{"formula": "V3S8", "sg": "P-3m1, No. 164", "xc": "r2SCAN meta-GGA", "enthalpy of formation [eV/atom]": -0.60}
{"formula": "Pb2SeBr2", "sg": "P-3m1, No. 164", "xc": "r2SCAN+rVV10", "electron DOS mass [mₑ]": 0.43, "smallest principal value of the conduction-band effective mass tensor [mₑ]": 0.23, "effective electron mass m_n* in the direction of largest mass [mₑ]": 1.87, "energy separation to the next conduction band at the CBM [eV]": 1.49, "hole density-of-states effective mass [mₑ]": 0.60, "effective hole mass m_h* along the direction of smallest mass [mₑ]": 0.53}